According to r2SCAN+rVV10, the lanthanum copper telluride LaCuTe₂ [P2/m] (at 300 K) has a phononic part of the thermal conductivity of 2.5 W/(m·K), an isotope-pure lattice thermal conductivity (LTC) of 2.5 W/(m·K), a lattice thermal conductivity of a polycrystal with 100 nm grains of 1.6 W/(m·K), a lattice thermal diffusivity (D_lat) of 1.9 mm²/s, an isochoric heat capacity per unit volume of 1.34 MJ/(m³ K) and a heat-capacity-weighted anharmonic phonon linewidth as a percentage of frequency of 1.8.

According to r2SCAN+rVV10, InGeSe [R-3m] (at 300 K) has a phononic part of the thermal conductivity for heat flow along the crystallographic a axis of 16 W/(m·K), a phonon thermal conductivity along b of 16 W/(m·K) and a phonon thermal conductivity parallel to c of 1.9 W/(m·K).

According to r2SCAN+rVV10, the rubidium copper vanadium sulfide Rb₂CuVS₄ [Fddd] (at 300 K) has a phononic part of the thermal conductivity for heat flow along the crystallographic a axis of 2.3 W/(m·K), a phonon thermal conductivity along b of 0.85 W/(m·K) and a phonon thermal conductivity parallel to c of 0.53 W/(m·K).

At the r²SCAN level, BaTh(PO₄)₂ [C2/c] (at 300 K) shows a phononic part of the thermal conductivity of 1.4 W/(m·K), an isotope-pure lattice thermal conductivity (LTC) of 1.4 W/(m·K), a lattice thermal conductivity of a polycrystal with 100 nm grains of 1.2 W/(m·K), a lattice thermal diffusivity (D_lat) of 0.66 mm²/s, an isochoric heat capacity per unit volume of 2.09 MJ/(m³ K) and a heat-capacity-weighted anharmonic phonon linewidth as a percentage of frequency of 2.8.

According to r²SCAN, Cu₃TaSe₃S [R3m] (at 300 K) has a phononic part of the thermal conductivity for heat flow along the crystallographic a axis of 5.2 W/(m·K), a phonon thermal conductivity along b of 5.2 W/(m·K) and a phonon thermal conductivity parallel to c of 4.9 W/(m·K).

At the r²SCAN level, the potassium lithium sulfide KLiS [P4/nmm] (at 300 K) shows a phononic part of the thermal conductivity for heat flow along the crystallographic a axis of 3.9 W/(m·K), a phonon thermal conductivity along b of 3.9 W/(m·K) and a phonon thermal conductivity parallel to c of 2.3 W/(m·K).

At the r2SCAN+rVV10 level, PtGeS₃ [C2/m] (at 600 K) shows a phononic part of the thermal conductivity for heat flow along the crystallographic a axis of 0.78 W/(m·K), a phonon thermal conductivity along b of 24 W/(m·K) and a phonon thermal conductivity parallel to c of 0.95 W/(m·K).

At the r2SCAN+U level, the magnesium cobalt palladium oxide MgCoPdO₄ [Imma] (at 300 K) shows a phononic part of the thermal conductivity of 24 W/(m·K), an isotope-pure lattice thermal conductivity (LTC) of 24 W/(m·K), a lattice thermal conductivity of a polycrystal with 100 nm grains of 11 W/(m·K), a lattice thermal diffusivity (D_lat) of 8.6 mm²/s, an isochoric heat capacity per unit volume of 2.82 MJ/(m³ K) and a heat-capacity-weighted anharmonic phonon linewidth as a percentage of frequency of 0.96.

At the r2SCAN+U level, the chromium tin fluoride CrSnF₄ [C2/c] (at 300 K) shows a phononic part of the thermal conductivity of 2.0 W/(m·K), an isotope-pure lattice thermal conductivity (LTC) of 2.0 W/(m·K), a lattice thermal conductivity of a polycrystal with 100 nm grains of 1.8 W/(m·K), a lattice thermal diffusivity (D_lat) of 0.81 mm²/s, an isochoric heat capacity per unit volume of 2.52 MJ/(m³ K) and a heat-capacity-weighted anharmonic phonon linewidth as a percentage of frequency of 5.1.

According to r2SCAN+rVV10, Ca₃GeSe₄ [Pmm2] (at 300 K) has a phononic part of the thermal conductivity of 2.6 W/(m·K), an isotope-pure lattice thermal conductivity (LTC) of 2.7 W/(m·K), a lattice thermal conductivity of a polycrystal with 100 nm grains of 2.2 W/(m·K), a lattice thermal diffusivity (D_lat) of 1.7 mm²/s, an isochoric heat capacity per unit volume of 1.57 MJ/(m³ K) and a heat-capacity-weighted anharmonic phonon linewidth as a percentage of frequency of 6.9.

According to r²SCAN, CaAl₂Ge₂O₈ [P3̄] (at 600 K) has a phononic part of the thermal conductivity of 3.1 W/(m·K), an isotope-pure lattice thermal conductivity (LTC) of 3.1 W/(m·K), a lattice thermal conductivity of a polycrystal with 100 nm grains of 2.5 W/(m·K), a lattice thermal diffusivity (D_lat) of 1.2 mm²/s, an isochoric heat capacity per unit volume of 2.70 MJ/(m³ K) and a heat-capacity-weighted anharmonic phonon linewidth as a percentage of frequency of 4.3.

According to r2SCAN+U, Fe₃B₇O₁₄ [Cc] (at 600 K) has a phononic part of the thermal conductivity for heat flow along the crystallographic a axis of 5.9 W/(m·K), a phonon thermal conductivity along b of 5.9 W/(m·K) and a phonon thermal conductivity parallel to c of 5.8 W/(m·K).

According to r2SCAN+rVV10, Cr₂Te₂BrCl [Pmm2] (at 300 K) (remark: metallic, and in good metals electrons carry most of the heat; the lattice part leaves out scattering by electrons, so may be too high) has a phononic part of the thermal conductivity of 6.9 W/(m·K), an isotope-pure lattice thermal conductivity (LTC) of 7.2 W/(m·K), a lattice thermal conductivity of a polycrystal with 100 nm grains of 4.4 W/(m·K), a lattice thermal diffusivity (D_lat) of 4.5 mm²/s, an isochoric heat capacity per unit volume of 1.54 MJ/(m³ K) and a heat-capacity-weighted anharmonic phonon linewidth as a percentage of frequency of 1.1.

At the r²SCAN level, the lanthanum magnesium palladium oxide La₂MgPdO₆ [R3̄] (at 300 K) shows a phononic part of the thermal conductivity of 1.7 W/(m·K), an isotope-pure lattice thermal conductivity (LTC) of 1.7 W/(m·K), a lattice thermal conductivity of a polycrystal with 100 nm grains of 1.6 W/(m·K), a lattice thermal diffusivity (D_lat) of 0.63 mm²/s, an isochoric heat capacity per unit volume of 2.68 MJ/(m³ K) and a heat-capacity-weighted anharmonic phonon linewidth as a percentage of frequency of 4.8.

At the r2SCAN+U+rVV10 level, TiOCl [Pmmn] (at 600 K) shows a phononic part of the thermal conductivity of 4.8 W/(m·K), an isotope-pure lattice thermal conductivity (LTC) of 4.8 W/(m·K), a lattice thermal conductivity of a polycrystal with 100 nm grains of 3.8 W/(m·K), a lattice thermal diffusivity (D_lat) of 2.1 mm²/s, an isochoric heat capacity per unit volume of 2.29 MJ/(m³ K) and a heat-capacity-weighted anharmonic phonon linewidth as a percentage of frequency of 5.7.

According to r2SCAN+rVV10, La3MgAlSe7 [P63] (at 600 K) has a phononic part of the thermal conductivity for heat flow along the crystallographic a axis of 0.70 W/(m·K), a phonon thermal conductivity along b of 0.70 W/(m·K) and a phonon thermal conductivity parallel to c of 1.1 W/(m·K).

According to r²SCAN, Sr₂CuO₂F₂ [I4/mmm] (at 600 K) has a phononic part of the thermal conductivity of 3.5 W/(m·K), an isotope-pure lattice thermal conductivity (LTC) of 3.5 W/(m·K), a lattice thermal conductivity of a polycrystal with 100 nm grains of 2.8 W/(m·K), a lattice thermal diffusivity (D_lat) of 1.3 mm²/s, an isochoric heat capacity per unit volume of 2.80 MJ/(m³ K) and a heat-capacity-weighted anharmonic phonon linewidth as a percentage of frequency of 5.6.

At the r2SCAN+rVV10 level, CdAlBiTe [R3m] (at 300 K) shows a phononic part of the thermal conductivity for heat flow along the crystallographic a axis of 6.4 W/(m·K), a phonon thermal conductivity along b of 6.4 W/(m·K) and a phonon thermal conductivity parallel to c of 5.6 W/(m·K).

At the r²SCAN level, zirconium oxide [P4₂/nmc] (at 300 K) shows a phononic part of the thermal conductivity of 5.6 W/(m·K), an isotope-pure lattice thermal conductivity (LTC) of 5.6 W/(m·K), a lattice thermal conductivity of a polycrystal with 100 nm grains of 4.8 W/(m·K), a lattice thermal diffusivity (D_lat) of 2.0 mm²/s, an isochoric heat capacity per unit volume of 2.78 MJ/(m³ K) and a heat-capacity-weighted anharmonic phonon linewidth as a percentage of frequency of 5.1. Measurements on it find a thermal conductivity of 2.5 W/(m K) (tetragonal, ceramic, 293 K, Y2O3-stabilised (Y-TZP)).

At the r²SCAN level, Sr₃AlHO₄ [I4/mcm] (at 300 K) shows a phononic part of the thermal conductivity of 2.1 W/(m·K), an isotope-pure lattice thermal conductivity (LTC) of 2.1 W/(m·K), a lattice thermal conductivity of a polycrystal with 100 nm grains of 1.8 W/(m·K), a lattice thermal diffusivity (D_lat) of 0.93 mm²/s, an isochoric heat capacity per unit volume of 2.22 MJ/(m³ K) and a heat-capacity-weighted anharmonic phonon linewidth as a percentage of frequency of 4.0.

According to r²SCAN, Sr₃P₃N₇ [P2/c] (at 600 K) has a phononic part of the thermal conductivity for heat flow along the crystallographic a axis of 2.9 W/(m·K), a phonon thermal conductivity along b of 1.5 W/(m·K) and a phonon thermal conductivity parallel to c of 3.9 W/(m·K).

At the r2SCAN+U level, VMoF6 [R-3] (at 600 K) shows a phononic part of the thermal conductivity for heat flow along the crystallographic a axis of 4.1 W/(m·K), a phonon thermal conductivity along b of 4.1 W/(m·K) and a phonon thermal conductivity parallel to c of 5.8 W/(m·K).

According to r2SCAN+rVV10, P₂TeO₇ [P1̄] (at 300 K) has a phononic part of the thermal conductivity for heat flow along the crystallographic a axis of 2.4 W/(m·K), a phonon thermal conductivity along b of 2.6 W/(m·K) and a phonon thermal conductivity parallel to c of 1.8 W/(m·K).

According to r²SCAN, thortveitite-type YDS (at 600 K) has a phononic part of the thermal conductivity of 4.0 W/(m·K), an isotope-pure lattice thermal conductivity (LTC) of 4.0 W/(m·K), a lattice thermal conductivity of a polycrystal with 100 nm grains of 3.2 W/(m·K), a lattice thermal diffusivity (D_lat) of 1.4 mm²/s, an isochoric heat capacity per unit volume of 2.81 MJ/(m³ K) and a heat-capacity-weighted anharmonic phonon linewidth as a percentage of frequency of 4.0.